formula & symmetry & system & functional & remark & result \\
\hline
the gas-phase abstraction B(CH3)3 + NH2 → B(CH2)(CH3)2 + NH3 & - & - & CCSD(T)//ωB97X-D3(BJ) & - & reaction enthalpy at 298 K -46.3 kJ/mol \\
rock-salt GaN co-doped with 8.33 at.% Li and 8.33 at.% Ta (cation basis) & - & fully relaxed, single Ga$_{40}$Li$_4$Ta$_4$N$_{48}$ SQS & LDA & not checked against measurements & lattice constant a 4.211 Å \\
NbSi$_2$ & P6$_2$22 & diffusion of interstitial phosphorus, kick-out path with P replacing lattice Si, fastest axis [001], PH$_3$ and H$_2$ partial pressures of 1 bar each, dilute limit, compound formation neglected & r²SCAN + harmonic transition-state theory & not checked against measurements; one saddle of the network is mostly a move of host atoms, with an assumed prefactor & log10 of the permeability in atoms/(m s) (100 °C) -28.0; log10 of the permeability in atoms/(m s) (400 °C) -5.6; log10 of the permeability in atoms/(m s) (800 °C) 5.0 \\
bare RuO2(110) & - & ordered monolayer of the alcohol C12H26O (R-OH → RO* + H*, R = dodecyl, H* on a surface anion) & r²SCAN+rVV10 on rev-vdW-DF2 geometries & not checked against measurements; r2SCAN+rVV10's magnetism here may be an artefact; a small difference, which magnifies errors; at one density or more, without spin, though the layer may be magnetic & reaction energy per added molecule (on going from 2.55 to 3.40 per nm², negative if favourable) -2.2 eV \\
HfO$_2$ & Pca2$_1$ & strontium-for-hafnium substitution neighboring a nitrogen-for-oxygen substitution, most favourable atomic arrangement for each defect charge & r²SCAN & not checked against measurements & lowest principal value of the elastic dipole (positive if it expands the crystal) (charge +1, Fermi level at the valence band top) 18.1 eV; middle principal value of the elastic dipole (positive if it expands the crystal) (charge +1, Fermi level at the valence band top) 25.3 eV; highest principal value of the elastic dipole (positive if it expands the crystal) (charge +1, Fermi level at the valence band top) 35.1 eV \\
HF-mediated Al–P bond scission in the AlP model cluster AlCl₂(H₂O)-PH₂ in water & - & 3 additional explicit waters, etchant concentration 1 mol/L, via initial coordination of the entering group to the metal & DLPNO-CCSD(T)/CBS//B3LYP-D4 plus ωB97M-V/SMD solvation & this method missed its lab check; in ωB97M-V/SMD it lies below a neighboring minimum, so is no barrier from that side; includes the metal's uptake of water; the metal may hold too few waters & Gibbs energy of the third transition state relative to the separated reactants (Al-P breaks, 25 °C) -98.6 kJ/mol \\
V_W at C11b WSi$_2$(112) surfaces terminated by Si & - & outermost atoms shifted to the lowest-energy configuration found without enlarging the as-cut cell & r²SCAN & not checked against measurements; its lowest form is Si vacancy plus W vacancy plus Si adatom; may depend on the cell's size; this form of the face wouldn't be stable in equilibrium; may not be converged with the cell's size & effective formation energy (against the bulk, stoichiometric crystal at 300 °C) 1.29 eV \\
aqueous conversion of [Cd(C3H2O4)2(H2O)3]²⁻ (octahedral, singlet, ligand bound by 3 carboxyl O) to [Cd(C3H2O4)2(H2O)2]²⁻ (trigonal bipyramidal, singlet, ligand bound by 3 carboxyl O) & - & balanced by liquid water; ligand, in any protonation state: malonate & LC-ωPBE-D3(BJ)/SMD//B3LYP-D4 with no outer waters & not checked against measurements & standard Gibbs energy change at 25 °C -2.2 kJ/mol \\
the reaction Si2Cl6* → SiCl2SiCl3* + Cl* on Si-terminated tetragonal MoSi2(112) precovered with 6.5 Cl per nm² & - & 1.24 nm² cell & RPBE//rev-vdW-DF2 & the saddle has no imaginary mode on a rigid slab; the surface itself rearranges; the layer rearranges into a higher form than its reference, and a lower one may exist; may include a further rebuilding of the surface; the barrier may be too low, as DFT didn't follow the whole path & energy of the transition state relative to the gas-phase reactant 2.80 eV \\
uncoated rutile-phase GeO$_2$(110) & - & ordered monolayer of the amine C10H6F17N (R-NH2 → RNH2*, R = 1H,1H,2H,2H-perfluorodecyl), molecules packed at 2.8 per nm², 1 to a cell & rev-vdW-DF2 & this kind of calculation missed its lab check; sensitive to the slab's thickness & monolayer thickness (from the uncoated surface's top atom to the molecules', not counting H) 10.6 Å \\
β-Si$_3$N$_4$(0001) terminated with 6.0 NH$_2$ and 6.0 NH groups per nm² & - & reaction N-Ti(NH2)2(NMe2)* + NH3 → N-Ti(NH2)3* + HNMe2 (co-reactant's ligand exchange; following N-H* + Ti(NMe2)4 → N-Ti(NMe2)3* + HNMe2 and then N-Ti(NMe2)3* + NH3 → N-Ti(NH2)(NMe2)2* + HNMe2 and then N-Ti(NH2)(NMe2)2* + NH3 → N-Ti(NH2)2(NMe2)* + HNMe2; the grafted Ti is bonded to one NH of the surface), 1.50 nm² surface cell & HSE06-D3(BJ)//r²SCAN+rVV10 with a CCSD(T) cluster correction & not checked against measurements & adsorption energy before reaction (negative if bound) -0.54 eV; reaction energy (from the separated reactants to the separated products) 0.32 eV; reaction energy (from the separated reactants to the adsorbed products, before desorption) 0.08 eV; desorption energy of the gaseous product 0.24 eV \\
non-crystalline SiOₓ of composition x = 1.5 (Si$_{44}$O$_{66}$ cell) & - & reaction Si-O + NH3 → Si-NH2 + H-O of one molecule with one Si-O bond, single representative bond, d(Si–O) = 1.62 Å, ∠Si–O–Si = 150°, attacked Si bonded to 3 O + 1 Si, leaving O to 2 Si & PBE0-D3(BJ) on r²SCAN+rVV10 geometries & the same calculation in r2SCAN+rVV10 missed its lab check on reaction energies; the glass is a bond-switching model; other bonds change too & reaction energy (from the free gas and the empty glass, negative if favourable) 1.17 eV \\
reaction Ir(cod)(Cp)* → Ir(cyclo[CCHCHCHCH])(cod)* + H* on Ir(111) precovered with 5.6 CO per nm² & - & 1.61 nm² cell, cod: 1,5-cyclooctadiene & rev-vdW-DF2 & the barrier may be too low, as DFT didn't follow the whole path & C-H distance in the transition state (breaking bond) 1.36 Å; magnitude of the transition state's imaginary frequency (rigid slab) 301 cm-1; net Bader charge on the adsorbate in the transition state 0.47 e; zero-point correction to the forward barrier -0.08 eV \\
sinoite (Si$_2$N$_2$O) & - & nitrogen-on-oxygen antisite defect neighboring a carbon-for-nitrogen substitution, charge -1, spin 1/2, about C1 symmetry, nucleus: Si with 1 O at 1.63 Å, 2 N at 1.72 to 1.74 Å and 1 C at 1.79 Å, 1.79 Å from the atom with the most spin & r²SCAN on HSE06 geometries & - & net spin on the atom (in its Voronoi cell) 0.017 electrons \\
rutile SnO$_2$ & - & aluminum-for-tin substitution neighboring an aluminum-for-tin substitution, most favourable atomic arrangement for each defect charge & HSE06 & the supercell may bias an open shell's anisotropy; not checked against measurements & slope of the formation energy with tensile biaxial strain in the (001) plane (charge -1, Fermi level at the valence band top) 148 meV/%; slope of the formation energy with tensile strain under uniaxial stress along [100] (charge -1, Fermi level at the valence band top) 31 meV/% \\
Al3Ir & P63/mmc & free-standing 0.39 nm thick (0001) film, 3 atomic layers, both faces Al-terminated and cut 1.32 Å above the next Al/Ir layer & RPBE on rescaled r²SCAN geometries & run without spin, though it may be magnetic & density of states at the Fermi level 1.88 states/(eV atom) \\
amorphous indium gallium zinc oxide with an atomic ratio of In:Ga:Zn = 2:1:2 & - & O atom (bonded to 1 In and 2 Ga at 1.86 to 2.12 Å), defect-free quenched configuration #6 & r²SCAN & such values missed their lab check; a learned potential made the glass & quadrupole coupling C_Q of ¹⁷O 4.30 MHz; field-gradient asymmetry η 0.64 \\
the reaction (CH3)3CNH2* → CH3C(CH2)(CH3)NH2* + H* on Ru(0001) precovered with 1.9 chd per nm² & - & 1.59 nm² cell, chd: 1,3-cyclohexadiene & optB88-vdW//rev-vdW-DF2 & the same calculation in rev-vdW-DF2 missed its lab check on clean surfaces' barriers; the clean surface's cell may differ in width & energy of the transition state less that on the clean surface, both relative to the gas 0.31 eV \\
amorphous In-Ga-Zn oxide (In:Ga:Zn = 1:4:1) & - & O atom (bonded to 2 In and 2 Ga; to 1 In and 2 Ga without the defect; 3.30 Å from the defect) at an O vacancy (charge 0; the missing O was bonded to 1 In and 2 Ga; nearest metals Ga at 1.8 Å, In at 1.8 Å, Ga at 2.6 Å, Ga at 3.3 Å and Ga at 3.3 Å) & HSE06 on r²SCAN geometries & such values missed their lab check; a learned potential made the glass & quadrupole coupling C_Q of ¹⁷O 3.06 MHz \\
OH-terminated α-cristobalite SiO$_2$(101) with 4.9 single Si-OH groups per nm² & - & band of the symmetric Hf-N stretch of N bonded to two C and Hf (mixed with the rock of CH3 bonded to N; symmetric N-C stretch of CH3 bonded to N; one mode per cell) at the reacting site after the step La-O-H* + Hf(NMe2)4 → La-O-Hf(NMe2)3* + HNMe2 (earlier: LaCp3 binds at O-H and loses Cp as CpH, then H2O replaces the grafted group's Cp with OH, releasing CpH (twice)), 1.6 nm² supercell & r²SCAN+rVV10 & other bonds also changed, which the equation doesn't show; the product may have lower forms & mean length of the stretching bonds 2.037 Å; Cartesian force constant between the bond's two atoms (along the bond) 18.4 eV/Å²; share of the named motion in the band 44 % \\
amorphous indium-zinc oxide (1:1 In:Zn) & - & In atom (neighbours O at 2.09, 2.15, 2.18, 2.23 and 2.55 Å; H at 1.82 Å; nearest metal Zn at 2.80 Å; 1.82 Å from the defect) at an O vacancy with one H 3.4 Å away (charge -1; as H on metal; the missing O was bonded to 3 In and 1 Zn; the metals nearest to the vacant site are Zn at 1.6 Å, In at 1.9 Å, In at 1.9 Å, In at 2.8 Å and In at 3.4 Å) & HSE06 ΔSCF on r²SCAN geometries & not checked against measurements; a learned potential made the glass; it may ionize in a larger cell; metals trap two of the electrons, and in HSE06 such forms are almost never as stable as charge +1; without the cell's charged background, about 0.2 eV higher per unit of positive charge & core-level In 3d binding-energy shift (relative to its element's mean in the defect-free film) -0.10 eV \\
ordered Hf$_{0.5}$Zr$_{0.5}$O$_2$ & Pc & yttrium-for-hafnium substitution neighboring a tungsten-for-hafnium substitution, ordered phase of the alloy, minimum-energy defect configuration at each q & HSE06 & the supercell may bias an open shell's anisotropy; not checked against measurements & lowest principal value of the elastic dipole (positive if it expands the crystal) (charge 0) 0.8 eV; middle principal value of the elastic dipole (positive if it expands the crystal) (charge 0) 3.7 eV; highest principal value of the elastic dipole (positive if it expands the crystal) (charge 0) 5.3 eV \\
otherwise H-terminated GaN(0001) under +3.0% in-plane strain & - & reaction NH3(g) + CH3* → NH2* + CH4(g) (exchange with a surface group; the molecule's H atom bonds to the surface group's C atom, and the rest of the molecule stays on the surface) at a surface Ga atom, H coverage of 3/4 monolayer, adjacent Ga-H group, surface supercell of 1.11 nm² & r²SCAN+rVV10 & - & H-C distance at the transition state (a bond that the reaction forms) 1.27 Å; N-H distance at the transition state (a bond that the reaction breaks) 1.54 Å; Ga-C distance at the transition state (a bond that the reaction breaks) 2.23 Å; lower bound on the transition state's imaginary frequency 884 cm-1 \\
H⁺ release from aqueous [Sr(C$_4$H$_5$O$_6$)(H$_2$O)$_7$]⁺ with elimination of H$_2$O to form dissolved [Sr(C$_4$H$_4$O$_6$)(H$_2$O)$_6$] & - & ligand, in any protonation state: L-tartrate & ωB97M-V/SMD//B3LYP-D4 with 12 explicit outer waters & this method missed its lab check; the method's mean absolute error on like measurements is 1.6 log units & pKa at 25 °C 4.4; standard Gibbs energy of reaction at 25 °C 25.1 kJ/mol \\
protolytic elimination of HCl from Zr(CH$_3$O)$_3$Cl + CH$_3$OH to form Zr(CH$_3$O)$_4$ in the gas phase & - & - & PW6B95-D3(BJ)//ωB97X-D3(BJ) & the same calculation in ωB97M-V missed its lab check on transition metals' reaction enthalpies & reaction enthalpy at 298 K 37.4 kJ/mol \\
formation of Al(CH$_3$)$_2$* and H* from AlH(CH$_3$)$_2$* on the Al/Ir-terminated IrAl(110) slab with CH$_3$ preadsorbed at a surface density of 7.8 nm⁻² & - & 1.02 nm² surface supercell & harmonic transition-state theory on optB88-vdW//rev-vdW-DF2 & the same calculation in rev-vdW-DF2 missed its lab check on clean surfaces' barriers; an adsorbed state may be short-lived; the surface itself rearranges; the layer rearranges into a higher form than its reference, and a lower one may exist & log10 of the forward rate constant in s⁻¹ (200 °C) -1.0; log10 of the forward rate constant in s⁻¹ (300 °C) 1.1; log10 of the forward rate constant in s⁻¹ (400 °C) 2.5; log10 of the backward rate constant in s⁻¹ (300 °C, per site at unit coverages) 1.1 \\
unmodified rhodium (111) & - & ordered monolayer of the carboxylic acid C8H8O2 (R-COOH → RCOO* + ½ H2, R = benzyl), molecules packed at 4.6 per nm², 2 to a cell & optB88-vdW on rev-vdW-DF2 geometries & not checked against measurements; noisy by about 0.05 eV & work function of the uncoated surface 5.46 eV \\
tantalum replacing one titanium atom 4.6 Å below the C54 TiSi$_2$(131) surface terminated by silicon and titanium & - & lattice parameters a < b < c & rev-vdW-DF2 & this method missed its lab check on pure metals & substitution energy (Ta taken from solid Ta, Ti returned to solid Ti) 0.23 eV \\
4H-SiC & P63mc & Ga on Si's site next to P on Si's site, 4H polytype, charge 0, on the Si site with 4 C at 1.89 to 1.90 Å and the Si site with 4 C at 1.88 to 1.89 Å & r²SCAN & such values missed their lab check & initial-state C 1s binding-energy shift from the perfect crystal (one atom 1.1 Å from the defect's centre) 0.33 eV; initial-state C 1s binding-energy shift from the perfect crystal (mean over 2 atoms 2.4 Å from the defect's centre) 0.84 eV; initial-state C 1s binding-energy shift from the perfect crystal (mean over 2 atoms 2.5 Å from the defect's centre) -0.52 eV; initial-state Si 2p binding-energy shift from the perfect crystal (mean over 4 atoms 2.7 Å from the defect's centre) 0.00 eV; initial-state C 1s binding-energy shift from the perfect crystal (one atom 3.2 Å from the defect's centre) 0.79 eV; initial-state C 1s binding-energy shift from the perfect crystal (one atom 3.4 Å from the defect's centre) -0.49 eV \\
ordered Mg$_{0.5}$Zn$_{0.5}$Se & P$\bar{4}$m2 & hafnium-for-zinc substitution, ordered alloy & G0W0 from r²SCAN + r²SCAN+rVV10 relaxation energies & spin-orbit coupling matters here, and is left out; less sure for a partly filled d or f shell; the host's gap may be too narrow; not converged with the cell's size; not checked against measurements & transition level above valence band (+2/+1) 2.39 eV; transition level above valence band (+1/0) 2.96 eV \\
Si$_{40}$C$_{44}$H$_{60}$ model of a-SiC:H at 42 at% H & - & reaction Si-C + H2S → Si-SH + H-C of one molecule with one Si-C bond, attack at Si in 4-fold C coordination, breaking a typical 1.88 Å bond to C, which has 2 H and 2 Si nearest neighbors and bond angles of 107°, 108° and 111° with that bond & rev-vdW-DF2 on r²SCAN+rVV10 geometries & the same calculation in r2SCAN+rVV10 missed its lab check on reaction energies; the glass is a bond-switching model & reaction energy (from the free gas and the empty glass, negative if favourable) 1.62 eV \\
the reaction SiH2Cl2* → SiHCl2* + H* on Ru/Si-terminated CsCl-type RuSi(110) precovered with 2.1 tmm per nm² & - & 0.97 nm² cell, tmm: trimethylenemethane & RPBE//rev-vdW-DF2 & the surface itself rearranges; the layer rearranges into a higher form than its reference, and a lower one may exist; an adsorbed state may be short-lived; it may split as it lands & activation barrier from the adsorbed reactant 0.22 eV \\